Calculated properties

Task: estimate the rVV10 result for CoMn2Ge [P4/mmm, #123].
Answer: D(E) averaged from about 0.2 eV below to about 0.2 eV above EF 0.783 states/eV per atom, Fermi velocity averaged over the Fermi surface 2.154 10⁵ m/s, spin polarization near the Fermi level -33.51 %, highest spin moment of any atom 2.237 μ_B, spin-orbit-induced magnetic anisotropy energy (positive for an easy axis) 0.072 meV atom⁻¹ and Ku 0.938 MJ/m³

Task: estimate the WC result for Ti5HfGe4 [P4/m, #83].
Answer: D(E) averaged from about 0.2 eV below to about 0.2 eV above EF 0.848 states/eV per atom

Q: What does HSE06 hybrid DFT give for AuScHg [P-62m, #189]?
A: The D(E) averaged from about 0.2 eV below to about 0.2 eV above EF is 0.550 states/eV per atom.

Task: estimate the DFT (PBEsol) result for IrNi5 [Cmmm].
Answer: D(E) averaged from about 0.2 eV below to about 0.2 eV above EF 1.751 states/eV per atom, spin polarization near the Fermi level -30.82 % and highest spin moment of any atom 0.546 μ_B

Task: estimate the r2SCAN meta-GGA result for CoMg2Ca [Cmcm, #63].
Answer: D(E) averaged from about 0.2 eV below to about 0.2 eV above EF 0.657 states/eV per atom

Task: estimate the HISS+SOC result for Ga4Ca5Ge [P4/mmm, #123] (keeping the Ca5Ga4Sn lattice).
Answer: D(E) averaged from about 0.2 eV below to about 0.2 eV above EF 0.356 states/eV per atom

Q: What does LDA (VWN) give for AlIrLu [P-62m, #189] (ε_biax = -3.6% in the (0001) plane)?
A: The D(E) averaged from about 0.2 eV below to about 0.2 eV above EF is 0.773 states/eV per atom.

Task: estimate the DFT (PBEsol) result for TiNb2NiSi4 [Pm] (on the lattice of TiW2NiSi4).
Answer: D(E) averaged from about 0.2 eV below to about 0.2 eV above EF 0.387 states/eV per atom

Q: What does r2SCAN meta-GGA give for Rh2CrTe4 [C2/m, #12] (ε_biax = -3% in the (100) plane)?
A: The D(E) averaged from about 0.2 eV below to about 0.2 eV above EF is 0.483 states/eV per atom, the spin polarization near the Fermi level is -20.07 % and the highest spin moment of any atom is 3.249 μ_B.

Q: What does r2SCAN meta-GGA give for Ag4MoTe4 [I-42m]?
A: The D(E) averaged from about 0.2 eV below to about 0.2 eV above EF is 0.207 states/eV per atom, the spin polarization near the Fermi level is 100 % and the highest spin moment of any atom is 1.828 μ_B.

Q: What does r2SCAN meta-GGA give for WNi7 [P-6m2] (+3% uniaxial strain along [1-100])?
A: The D(E) averaged from about 0.2 eV below to about 0.2 eV above EF is 0.934 states/eV per atom, the energy relative to the unstrained structure is 7.772 meV atom⁻¹ and the uniaxial stress (tension positive) is 7.591 GPa.

Task: estimate the r2SCAN meta-GGA result for AlCr4 [I4/m, #87].
Answer: D(E) averaged from about 0.2 eV below to about 0.2 eV above EF 0.605 states/eV per atom, G_Hill 132.8 GPa, Young's modulus E in the Hill approximation 335.2 GPa, single-crystal elastic constant C11 410.2 GPa, single-crystal elastic constant C12 141.8 GPa and single-crystal elastic constant C13 145.6 GPa

Task: estimate the DFT (PBEsol) result for CeGa [R-3m] (remark: doubtful).
Answer: D(E) averaged from about 0.2 eV below to about 0.2 eV above EF 1.443 states/eV per atom and relative energy E_rel (reference: Cmcm structure) 127.0 meV atom⁻¹

Task: estimate the r²SCAN-L result for Al2NiAg [Pmma, #51].
Answer: D(E) averaged from about 0.2 eV below to about 0.2 eV above EF 0.317 states/eV per atom

Q: What does BEEF-vdW give for Mg6FeGe2 [P-62m, #189] ((11-20) in-plane biaxial strain of -4.5%, no out-of-plane cell relaxation)?
A: The D(E) averaged from about 0.2 eV below to about 0.2 eV above EF is 0.328 states/eV per atom, the spin polarization near the Fermi level is -5.07 % and the highest spin moment of any atom is 1.878 μ_B.

Q: What does r²SCAN+D3(BJ) give for W2NbSe6 [Cm]?
A: The D(E) averaged from about 0.2 eV below to about 0.2 eV above EF is 0.382 states/eV per atom.

Task: estimate the DFT-LDA result for CuAgIr4 [Amm2, #38] (uniaxially strained by -1.2% along [010]).
Answer: D(E) averaged from about 0.2 eV below to about 0.2 eV above EF 1.229 states/eV per atom

Q: What does DFT (PBEsol) give for Ni3Pt3Ti2 [Pmmm, #47] (uniaxially strained by -1% along [010]) (remark: doubtful: the average over energy may be far from the value at the Fermi level itself, and can even change the other way)?
A: The D(E) averaged from about 0.2 eV below to about 0.2 eV above EF is 0.333 states/eV per atom.

Task: estimate the MS0 result for MgHf4N2S [P-6m2, #187].
Answer: D(E) averaged from about 0.2 eV below to about 0.2 eV above EF 0.357 states/eV per atom

Task: estimate the DFT (PBEsol) result for V2CrP6 [P6/mmm].
Answer: D(E) averaged from about 0.2 eV below to about 0.2 eV above EF 0.996 states/eV per atom

Q: What does N12 give for FeSi-type chromium monogermanide (uniaxially strained by -0.75% along [111])?
A: The D(E) averaged from about 0.2 eV below to about 0.2 eV above EF is 1.067 states/eV per atom, the spin polarization near the Fermi level is 24.82 % and the highest spin moment of any atom is 0.692 μ_B.

Q: What does WC give for AgRu5MoW [Amm2, #38] ((001) in-plane biaxial strain of +2.4%, no out-of-plane cell relaxation) (remark: doubtful: the average over energy may be far from the value at the Fermi level itself, and can even change the other way)?
A: The D(E) averaged from about 0.2 eV below to about 0.2 eV above EF is 0.878 states/eV per atom.

Task: estimate the DFT (PBEsol) result for CaCe3Se4 [Cmmm].
Answer: D(E) averaged from about 0.2 eV below to about 0.2 eV above EF 2.975 states/eV per atom, spin polarization near the Fermi level 72.71 %, G_Hill 40.58 GPa, Young's modulus E in the Hill approximation 101.2 GPa, highest spin moment of any atom 0.888 μ_B and Poisson's ratio νH in the Hill approximation 0.247

Task: estimate the r2SCAN meta-GGA result for Al3PdY4 [Pmm2, #25].
Answer: D(E) averaged from about 0.2 eV below to about 0.2 eV above EF 0.745 states/eV per atom